DFT results

r2SCAN predicts that Sn_C in hexagonal Ta2AlC (P63/mmc, No. 194) (remark: not checked against measurements) has a solution energy of Sn relative to bulk Sn and diamond of 9.49 eV.

PBEsol ΔSCF on r2SCAN geometries gives a C atom (bonded to 5 Ti at 2.01 to 2.13 Å; 2.1 Å from the defect's centre; 2.0 Å into the electrode from the electrode's outer plane) at a Ti vacancy (in the electrode's outer plane) in a stack of Ti3AlC(001)/m-HfO2(001)/Ti3AlC(001) MIM structure (remark: atoms' shifts narrowly missed their lab check; one small model of the interface; atoms move off their sites; the stack's own moments are left out) a C 1s core-electron binding energy (CEBE) from the Fermi level, with one-line calibration to experiment of 282.05 eV, a C 1s core-electron binding energy (CEBE) minus its mean inside the electrode without the defect of -0.30 eV, an initial-state C 1s CLS vs. the mean electrode-interior line without the defect of -0.17 eV and a C 1s CLS, final-state part (ref. electrode interior mean, no defect) of -0.13 eV.